gaseous FeO(OH), name: hydroxooxoiron | PBE0-D3(BJ)//ωB97X-D3(BJ) (remark: not checked against measurements) | anion vertical detachment energy: 2.13 eV
gaseous CH2CCH2, 10 Pa in 100 Pa N₂ | unimolecular rate theory on ωB97M(2)//PBE0-D3(BJ) (remark: the same calculation in ωB97M-V missed its lab check on main-group rates; faster routes may be missing) | log10 of an upper bound on the total one-step unimolecular decomposition rate in s⁻¹ (100 °C): -36.3 | log10 of an upper bound on the total one-step unimolecular decomposition rate in s⁻¹ (200 °C): -25.2 | log10 of an upper bound on the total one-step unimolecular decomposition rate in s⁻¹ (300 °C): -18.1 | log10 of an upper bound on the total one-step unimolecular decomposition rate in s⁻¹ (400 °C): -13.1
reaction AsH₂Br(g) + e⁻ → AsH₂⁺(g) + Br(g) + 2e⁻ | r2SCAN-D4//ωB97X-D3(BJ) (remark: not checked against measurements) | thermochemical threshold energy at 0 K: 12.29 eV
amorphous InGaZnO_x (In/Ga/Zn molar ratio 1/1/2), In atom (neighbours O at 2.10, 2.16, 2.18, 2.19, 2.20 and 2.34 Å; nearest metal Zn at 3.11 Å; 3.91 Å from the defect) at interstitial H (charge 0; as H on metal; nearest metals Zn at 1.7 Å, In at 1.8 Å, Zn at 2.7 Å, Ga at 3.3 Å and In at 3.4 Å) | LAK on r2SCAN geometries (remark: a learned potential made the glass; the structure isn't a minimum in HSE06; this form is never the stable one in HSE06) | net s spin on the atom (in its PAW sphere): -0.004 electrons | net p spin on the atom (in its PAW sphere): -0.004 electrons | net d spin on the atom (in its PAW sphere): 0.003 electrons